With HISS, we obtain for C_i near the nitrided SiO2/4H-SiC(11-20) interface (host: amorphous SiO2, depth from interface 2: 5.3 Å, coordination at charge +2: 1 O + 1 Si, at charge -1: 1 O + 2 Si) (remark: one site in one model; includes a wider rearrangement of the stack; the same calculation in HSE06 missed its lab check) a (+2/0) charge transition level above the VBM of 4H-SiC of 0.40 eV.